Calculated properties

1. Ba2 Cd1 H6 in P-3m1, on the lattice of Ba2MgH6: DFT (PBEsol) (remark: without LO-TO splitting) highest optical phonon frequency at Γ 1206 1/cm
2. Br2 Ca1 H4 Se2 in C2/m: DFT (PBEsol) frequency of the lowest Γ-point optical mode (negative values denote imaginary frequencies) -221.9 1/cm, average ε_∞ 3.453, n_avg (long-wavelength limit, mean over directions) 1.858
3. La4 Sc1 in R-3m, at 2 GPa: r²SCAN+SOC DOS within ~0.2 eV of E_F 1.459 states/eV per atom
4. Bi2 Cs1 K1 O5 in P1: DD-RSH-CAM calculated VBM–CBM gap 3.38 eV
5. Cu2ZnGeTe4 in I-42m: HSE06 hybrid DFT calculated VBM–CBM gap 0.50 eV
6. ordered IrAl0.5Ga0.5 in Fm-3m, on the lattice of Ir2ZnGa: DFT-LDA DOS within ~0.2 eV of E_F 0.411 states/eV per atom, average Fermi velocity 3.703 10⁵ m/s
7. ScTiMn4 in F-43m: r2SCAN meta-GGA (remark: doubtful) ΔE_f -0.04 eV per atom
8. H1 S2 Sb1 in C2/m, +2.4% biaxial strain in the (010) plane, other dimensions held: rVV10 frequency of the lowest Γ-point optical mode (negative values denote imaginary frequencies) -28.32 1/cm
9. Al1 Ga2 O6 Sc1 in R-3: GW (G0W0@HSE06) calculated E_g^dir 6.644 eV
10. Bi1 O6 Sb1 Sr2 in R-3: SCAN+rVV10 CBM effective mass 0.47 m_e
11. Ga3 N5 Ti2 in Imm2: PET-MAD-S 1.6 (machine-learned potential) (remark: without LO-TO splitting) highest optical phonon frequency at Γ 709 1/cm
12. ordered Mg0.5Cd0.5Ag in Fm-3m: LAK DOS within ~0.2 eV of E_F 0.267 states/eV per atom, average Fermi velocity 14.11 10⁵ m/s
13. As1 Au1 O4 in I-4: HSE06 hybrid DFT calculated VBM–CBM gap 3.74 eV
14. Nb1 Ni2 in I4/mmm: BLYP DOS within ~0.2 eV of E_F 0.629 states/eV per atom, average Fermi velocity 3.270 10⁵ m/s, Hill-averaged shear modulus G_H 50.23 GPa, Young's modulus (Voigt–Reuss–Hill average) 137.3 GPa, single-crystal elastic constant C11 206.2 GPa, single-crystal elastic constant C12 178.3 GPa
15. AgY2AsTe2 in I-4m2: DFT (PBEsol) volume per atom 34.5 Å3/atom
16. LiTaN2 in I-42d: PET-MAD-S 1.6+D3(BJ) (machine-learned potential) bulk modulus 86 GPa